Computed values

C₁₆H₁₁N₅O₇ (P1̄, no. 2); r2SCAN+rVV10; formation energy per atom: -0.10 eV atom⁻¹
C17H18N2S2 (P-1); r2SCAN+rVV10; formation energy per atom: -0.04 eV atom⁻¹
C₁₀H₁₂N₂O₆S₂ (P2₁/c, no. 14); r2SCAN+rVV10; formation energy per atom: -0.42 eV atom⁻¹
ScRuB₄ (Cmmm, no. 65); r²SCAN; formation energy per atom: -0.68 eV atom⁻¹
Fe₃Rh₄Ir (Pmma, no. 51); r²SCAN; formation energy per atom: -0.11 eV atom⁻¹
V₇Se₁₂ (C2/m, no. 12); r2SCAN+rVV10; formation energy per atom: -0.88 eV atom⁻¹
MgAl₂GeO₆ (C2/c, no. 15); r²SCAN; formation energy per atom: -2.71 eV atom⁻¹
LaSe2F (P-1); r²SCAN; formation energy per atom: -2.45 eV atom⁻¹